{"formula": "c-BAs", "case": "arsenic-on-boron antisite complexed with a boron monovacancy, energetically preferred configuration in each charge state", "xc": "HSE06 hybrid DFT", "remark": "not checked against measurements", "relaxation volume ΔV_rel of the -1 charge state, Fermi energy at the valence band edge [Å3]": 12.3, "defect relaxation volume in charge state -1 at E_F = E_CBM [Å3]": 13.4, "minimum dE_f/dε over defect orientations for biaxial tensile strain in the (001) plane, q = -1, E_F at the VBM [meV/%]": -177, "(dE_f/dε_∥)_max over orientations, (001) biaxial strain, tension positive, q = -1, E_F = E_VBM [meV/%]": -156, "strain sensitivity of the defect formation energy under [110] uniaxial tensile stress, signed minimum over orientations (q = -1, Fermi level at VBM) [meV/%]": -115, "max ∂E_form/∂ε for [110] uniaxial stress, tension positive, maximum taken over orientations, charge state q = -1, ε_F = VBM [meV/%]": -59}
{"formula": "AlN", "case": "substitutional boron impurity at the aluminum site complexed with a substitutional zirconium impurity at the aluminum site, energetically preferred configuration in each charge state", "xc": "r2SCAN meta-GGA", "remark": "not checked against measurements", "relaxation volume ΔV_rel of the +1 charge state, Fermi energy at the valence band edge [Å3]": -1.6, "defect relaxation volume in charge state +1 at E_F = E_CBM [Å3]": 5.1, "change in formation energy per unit tensile biaxial strain in the (001) plane for charge state +1 with the Fermi level at the valence band maximum [meV/%]": 76, "strain sensitivity of the defect formation energy under [100] uniaxial tensile stress, signed minimum over orientations (q = +1, Fermi level at VBM) [meV/%]": 14, "max ∂E_form/∂ε for [100] uniaxial stress, tension positive, maximum taken over orientations, charge state q = +1, ε_F = VBM [meV/%]": 34}
{"formula": "CaF2", "sg": "Fm-3m", "case": "O on F's site next to interstitial F, in its lowest form at each charge", "xc": "DD-r2SCAN", "remark": "not checked against measurements", "relaxation volume ΔV_rel of the -1 charge state, Fermi energy at the valence band edge [Å3]": 10.0, "defect relaxation volume in charge state -1 at E_F = E_CBM [Å3]": -1.3}
{"formula": "hexagonal GeO₂", "case": "sulfur interstitial, ground-state configuration along the migration path", "xc": "HSE06 hybrid DFT", "remark": "a rival form or path lies close; not checked against measurements", "relaxation volume ΔV_rel of the 0 charge state [Å3]": 29.6}